Simulation summary

ordered PbS0.5Te0.5 in Cmmm, no. 65 by r2SCAN -> total energy with respect to the I41/amd-ordered phase -25.06 meV per atom
TeAsI in Cm, no. 8, Pm ordered phase, 50% dissimilar pairs by revPBE0 (remark: doubtful: it includes the strain energy of another functional's geometry) -> total energy with respect to the P21/m-ordered phase 19.75 meV per atom
Ni4Zr3Sb2As2 in I-42m, no. 121 by PBEsol -> electron effective mass 0.40 m₀
NiPdPtSi3 in Pm, no. 6 by SevenNet-0 (machine-learned potential) -> ΔH_f -0.47 eV per atom
MgCaPH in R-3m, no. 166 by MS-B86bl (remark: doubtful: it includes the strain energy of another functional's geometry) -> ΔH_f -0.81 eV per atom
Cd4La3 in Immm, no. 71, lattice fixed to that of La3Ga4 by r2SCAN+rVV10+SOC -> D(E) averaged from about 0.2 eV below to about 0.2 eV above E_F 1.334 states/eV per atom
Ca2V2S3O3 in Fmm2 by LDA (remark: not the ground state) -> net magnetization 0.15 μ_B/atom
Al2IrCoBe8 in P-4m2, no. 115, +1% strain applied along the [100] axis by PET-OMAD-S (machine-learned potential) -> ΔE vs. the undeformed cell 0.911 meV per atom, uniaxial normal stress (compression negative) 3.123 GPa
IrTeBr in Pmmn, no. 59 by rVV10 -> K_0 41 GPa
Li3SbSe4 in I4/mmm, no. 139 by WC -> ΔH_f -0.72 eV per atom
CsNa2Au3Sb2 in R-3m by HSE12 -> calculated E_g (direct) 1.144 eV, median optical excitation energy 2.939 eV
ReMo3S6Te2 in Imm2, no. 44, -0.75% equibiaxial strain in (010) by r2SCAN+D3(BJ) -> distance from Re to its farthest first-shell neighbor 2.405 Å, lattice strain perpendicular to the (010) planes 0.451 %
Sb2SeS2, two-dimensional crystal, biaxial strain ε_∥ = +1.5% by PBEsol -> calculated bandgap energy 0.76 eV
Ni2Cu4In7Sn in Pm by MACE-MPA-0 (machine-learned potential) -> lowest q = 0 optical phonon frequency ν_opt (minus sign if imaginary) 43.08 cm⁻¹
Sb9Se4S2 in P-1, no. 2 by BEEF-vdW (remark: doubtful: it includes the strain energy of another functional's geometry) -> ΔH_f -0.13 eV per atom
BaMgNi5P2 in P4/mmm by mBEEF -> D(E) averaged from about 0.2 eV below to about 0.2 eV above E_F 0.630 states/eV per atom